Computed values

cubic gallium(III) arsenide, Be substituting for Ga paired with the Ga vacancy, overall spin moment 3 μB when the defect charge is -1, 2 μB when it is -2, metastable arrangement when it is -1; r2SCAN (remark: the spin is unsure; the pair isn't bound at some charges; such values missed their lab check); effective phonon energy ħΩ in charge state -1, along the -1/-2 configuration coordinate: 11 meV; structural relaxation energy of the q = -2 state from the atomic positions of the q = -1 state: 0.15 eV; dimensionless Huang–Rhys coupling constant S for the defect relaxing in charge state -2 from its charge -1 geometry: 10; effective phonon energy ħΩ in charge state -2, along the -1/-2 configuration coordinate: 14 meV; 0 K emission peak width (FWHM) for capture of a CBM electron by the -1 charge state: 0.13 eV
monoclinic zirconium oxide (P2₁/c), Ag substituting for Zr, net magnetization 1 μB (q = 0), 0 μB (q = -1); HSE06 (remark: one charge is never the lowest (negative U); the same atoms are lower as another defect; such values missed their lab check); effective phonon energy ħΩ in charge state 0, along the 0/-1 configuration coordinate: 34 meV; structural relaxation energy of the q = -1 state from the atomic positions of the q = 0 state: 1.49 eV; dimensionless Huang–Rhys coupling constant S for the defect relaxing in charge state -1 from its charge 0 geometry: 36; effective phonon energy ħΩ in charge state -1, along the 0/-1 configuration coordinate: 37 meV; 0 K emission peak width (FWHM) for capture of a CBM electron by the 0 charge state: 0.62 eV
wurtzite gallium(III) nitride (P6₃mc), Li substituting for Ga paired with O substituting for N, net magnetization 1 μB (q = 0), 0 μB (q = -1); DD-r2SCAN (remark: such values missed their lab check); effective phonon energy ħΩ in charge state 0, along the 0/-1 configuration coordinate: 36 meV; structural relaxation energy of the q = -1 state from the atomic positions of the q = 0 state: 0.87 eV; dimensionless Huang–Rhys coupling constant S for the defect relaxing in charge state -1 from its charge 0 geometry: 18; effective phonon energy ħΩ in charge state -1, along the 0/-1 configuration coordinate: 45 meV; 0 K emission peak width (FWHM) for capture of a CBM electron by the 0 charge state: 0.48 eV
ordered Hf₀.₅Zr₀.₅O₂ (Pc), Al substituting for Hf, net magnetization 2 μB (q = +1), 1 μB (q = 0); DD-r2SCAN (remark: the same atoms are lower as another defect; such values missed their lab check); effective phonon energy ħΩ in charge state +1, along the +1/0 configuration coordinate: 26 meV; structural relaxation energy of the q = 0 state from the atomic positions of the q = +1 state: 1.61 eV; dimensionless Huang–Rhys coupling constant S for the defect relaxing in charge state 0 from its charge +1 geometry: 45; effective phonon energy ħΩ in charge state 0, along the +1/0 configuration coordinate: 32 meV; 0 K emission peak width (FWHM) for capture of a CBM electron by the +1 charge state: 0.51 eV
monoclinic HfO2 (P21/c), Ba on Hf's site next to Ta on Hf's site, net spin 0 μB at charge +1 and 1 μB at charge 0; DD-r2SCAN (remark: one charge is never the lowest (negative U); such values missed their lab check); effective phonon energy ħΩ in charge state +1, along the +1/0 configuration coordinate: 49 meV; structural relaxation energy of the q = 0 state from the atomic positions of the q = +1 state: 4.15 eV; dimensionless Huang–Rhys coupling constant S for the defect relaxing in charge state 0 from its charge +1 geometry: 120; effective phonon energy ħΩ in charge state 0, along the +1/0 configuration coordinate: 32 meV
bixbyite indium sesquioxide (Ia3̄), Mg substituting for In paired with the O vacancy, In site in a shell of 6 O, mean radius 2.19 Å, charge states +2 and +1 with net moments of 1 μB and 0 μB respectively, the +1 state being metastable; DD-r2SCAN (remark: such values missed their lab check); effective phonon energy ħΩ in charge state +2, along the +2/+1 configuration coordinate: 29 meV; structural relaxation energy of the q = +1 state from the atomic positions of the q = +2 state: 1.46 eV; dimensionless Huang–Rhys coupling constant S for the defect relaxing in charge state +1 from its charge +2 geometry: 36; effective phonon energy ħΩ in charge state +1, along the +2/+1 configuration coordinate: 38 meV; 0 K emission peak width (FWHM) for capture of a CBM electron by the +2 charge state: 0.55 eV
rutile stannic oxide (P4₂/mnm), In substituting for Sn, net magnetization 1 μB (q = 0), 0 μB (q = -1); HSE06 (remark: such values missed their lab check); effective phonon energy ħΩ in charge state 0, along the 0/-1 configuration coordinate: 25 meV; structural relaxation energy of the q = -1 state from the atomic positions of the q = 0 state: 1.26 eV; dimensionless Huang–Rhys coupling constant S for the defect relaxing in charge state -1 from its charge 0 geometry: 37; effective phonon energy ħΩ in charge state -1, along the 0/-1 configuration coordinate: 30 meV; 0 K emission peak width (FWHM) for capture of a CBM electron by the 0 charge state: 0.52 eV
theta-aluminium oxide, Al vacancy, at the Al site with 4 O neighbors (average distance 1.77 Å), spin moment 3 μB in the 0 charge state and 2 μB in the -1 charge state; HSE06 (remark: the spin is unsure; such values missed their lab check); effective phonon energy ħΩ in charge state 0, along the 0/-1 configuration coordinate: 54 meV; structural relaxation energy of the q = -1 state from the atomic positions of the q = 0 state: 1.53 eV; dimensionless Huang–Rhys coupling constant S for the defect relaxing in charge state -1 from its charge 0 geometry: 23; effective phonon energy ħΩ in charge state -1, along the 0/-1 configuration coordinate: 59 meV; 0 K emission peak width (FWHM) for capture of a CBM electron by the 0 charge state: 0.72 eV
rutile titania, Co substituting for Ti, net magnetization 3 μB (q = +2), 2 μB (q = +1); HISS (remark: the same atoms are lower as another defect; one charge is never the lowest (negative U); depends on the cell's size; such values missed their lab check); effective phonon energy ħΩ in charge state +2, along the +2/+1 configuration coordinate: 33 meV; structural relaxation energy of the q = +1 state from the atomic positions of the q = +2 state: 1.37 eV; dimensionless Huang–Rhys coupling constant S for the defect relaxing in charge state +1 from its charge +2 geometry: 34; effective phonon energy ħΩ in charge state +1, along the +2/+1 configuration coordinate: 36 meV; 0 K emission peak width (FWHM) for capture of a CBM electron by the +2 charge state: 0.53 eV
zircon-type hafnium orthosilicate, Sn substituting for Hf, net magnetization 1 μB (q = +1), 0 μB (q = 0); HISS (remark: such values missed their lab check); effective phonon energy ħΩ in charge state +1, along the +1/0 configuration coordinate: 31 meV; structural relaxation energy of the q = 0 state from the atomic positions of the q = +1 state: 1.74 eV; dimensionless Huang–Rhys coupling constant S for the defect relaxing in charge state 0 from its charge +1 geometry: 47; effective phonon energy ħΩ in charge state 0, along the +1/0 configuration coordinate: 33 meV; 0 K emission peak width (FWHM) for capture of a CBM electron by the +1 charge state: 0.62 eV